Computed values

The (100) surface of BaCaGe (Pnma) (8.5 Å film) was studied in HSE06 hybrid DFT, where its calculated band-gap energy equals 0.0 eV.
A (110) slab of Al2CoTa (P4/mmm, no. 123) (12.0 Å slab) was studied in DFT-LDA, where its calculated band-gap energy equals 0.0 eV.
Within DFT (PBEsol), the (100) surface of IrB (P4/nmm) (12.8 Å film) is found to have a calculated band-gap energy of 0.0 eV.
A (11-20) slab of Cu2SrSe2 (P-3m1, no. 164) (10.3 Å slab) was studied in r²SCAN+D3(BJ), where its calculated band-gap energy equals 1.2 eV.
Within r2SCAN meta-GGA, BiTeSe4 (P2/m, no. 10) is found to have a calculated band-gap energy of 0.0 eV.
Within HISS, the (001) surface of CsHg2GaSe4 (I222) (13.7 Å film) is found to have a calculated band-gap energy of 2.9 eV.
Within HSE06+D3(BJ), a sheet of NbMoSe4 (C2/m) (3 layers) is found to have a calculated band-gap energy of 0.0 eV.
A (001) slab of GaNbF6 (thickness t ≈ 13 Å (ordered-cell indices), Cl substitution at the outermost F sites) was studied in HSE06 hybrid DFT, where its calculated band-gap energy equals 3.8 eV.
Within HSE06 hybrid DFT, a (010) slab of AlAu6Y (C2/m, no. 12) (6.5 Å slab) is found to have a calculated band-gap energy of 0.0 eV.
Within HSE06 hybrid DFT, a (110) slab of HfY4N5 (I4/m, no. 87) (10.7 Å slab) is found to have a calculated band-gap energy of 0.0 eV.
A (110) slab of CoMoVTi (F-43m, no. 216) (6.3 Å slab) was studied in HISS, where its calculated band-gap energy equals 0.0 eV.
Within HSE06 hybrid DFT, a (100) slab of beta-LaS2 (8.0 Å slab) (remark: doubtful: the cells may differ in a second way, such as a distortion that only some of them made, so their differences needn't come from the stated change) is found to have a calculated band-gap energy of 2.7 eV.
A (11-20) slab of BiSc2S (R-3m, no. 166) (7.6 Å slab) was studied in r2SCAN meta-GGA, where its calculated band-gap energy equals 0.0 eV.
Ca2TeCl2 (P-3m1) was studied in HSE03, where its calculated band-gap energy equals 3.4 eV.
Within optB86b-vdW, the (001) surface of YZr2N3 (I4/mmm) (20.9 Å film) is found to have a calculated band-gap energy of 0.0 eV.
ScGeO (P4/nmm, no. 129) was studied in vdW-DF-C09, where its calculated band-gap energy equals 0.0 eV.
Within HSE12, PdWNb6 (I4/mmm, no. 139) is found to have a calculated band-gap energy of 0.0 eV.
Re3MnCa2O16 (Cm, no. 8) was studied in DD-r²SCANH+SOC, where its calculated band-gap energy equals 5.3 eV.
A (010) film of Ca3PdCu (about 8 Å thick (on the ordered crystal's own axes), with Sr for the outermost Ca) was studied in DFT (PBEsol), where its calculated band-gap energy equals 0.0 eV.
Within HISS+SOC, a two-dimensional crystal of ScSbSe2Te (Cm, no. 8) (2 layers thick) is found to have a calculated band-gap energy of 0.6 eV.
Pt2Rh2TiScMg2 (P-42m, no. 111) was studied in SCAN, where its calculated band-gap energy equals 0.0 eV.
A (10-10) slab of Cu2PtSc4Mg (R-3m, no. 166) (5.4 Å slab) was studied in r²SCAN+D3(BJ)-ATM, where its calculated band-gap energy equals 0.0 eV.
A (100) slab of AlZn2Pd5 (I4/mmm, no. 139) (8.0 Å slab) was studied in DFT (PBEsol), where its calculated band-gap energy equals 0.0 eV.
The (11-20) surface of CdZn2S2Te (P3m1) (10.2 Å film) was studied in HSE06 hybrid DFT, where its calculated band-gap energy equals 2.2 eV.
A (100) slab of Sn3In (I4/mmm, no. 139) (7.0 Å slab) was studied in HISS, where its calculated band-gap energy equals 0.0 eV.
A (100) slab of NiSrSiN (P4/nmm, no. 129) (3.7 Å slab) was studied in HSE06 hybrid DFT (remark: doubtful), where its calculated band-gap energy equals 0.4 eV.
Within HSE06 hybrid DFT, a (100) slab of Zn6S5Te (C2, no. 5) (17.4 Å slab) is found to have a calculated band-gap energy of 2.8 eV.
Within HSE06+D3, a sheet of Zr2Se3Te (Cc) (1 layer) is found to have a calculated band-gap energy of 0.8 eV.
Sn2HgPbSe4 (Cccm, no. 66) was studied in HSE06 hybrid DFT, where its calculated band-gap energy equals 0.0 eV.
Within HSE06 hybrid DFT, Ru5Mo2W (Fmm2, no. 42) is found to have a calculated band-gap energy of 0.0 eV.
Within HISS, ordered Sc0.5Ga0.5N (Cm, no. 8) is found to have a calculated band-gap energy of 3.7 eV.
Within DFT (PBEsol), Zn3Hg2Se4Te (Imm2, no. 44) is found to have a calculated band-gap energy of 0.0 eV.